| Formula | Symmetry | Case | Functional | Result |
|---|---|---|---|---|
| NdGaGe2O7 | P21/c | - | r2SCAN+rVV10 | ρ$_{calc}$ 5.77 g/cm3; ΔE vs. competing phases -2 meV/atom |
| Ga17As7O42 | P1 | no spin | r2SCANh | V/N 11.6 Å³/atom |
| Li$_{4}$Ge$_{5}$O$_{12}$ | P$\bar{1}$ | - | hybrid DFT (HSE06) | calculated minimum vertical gap between the valence and conduction bands 5.14 eV |
| Pd$_{32}$IrFe$_{31}$ | I4/mmm | - | DFT (r2SCAN) | ρ$_{calc}$ 10.06 g/cm3; ΔE vs. competing phases 23 meV/atom; atomisation energy per atom 4.53 eV/atom; D(E$_{F}$) 0.63 per eV per atom |
| Bi$_{2}$TeS$_{2}$ | R3m | - | r2SCANh | calculated E$_{g}$ 1.49 eV |
| (0001)-oriented Ti$_{2}$CSb surface | P6$_{3}$/mmc | - | DFT-PBEsol | electron work function 5.16 eV |
| Te2O5 | P21 | P on Te's site | the study of a defect (r2SCAN, along one configuration coordinate) | defect luminescence FWHM at room temperature 0.70 eV; Huang-Rhys factor of the defect 30.3 |
| (210)-oriented ordered Hf$_{0.5}$Ti$_{0.5}$N surface | P4/mmm | - | r2SCAN+rVV10 | electron work function 2.76 eV |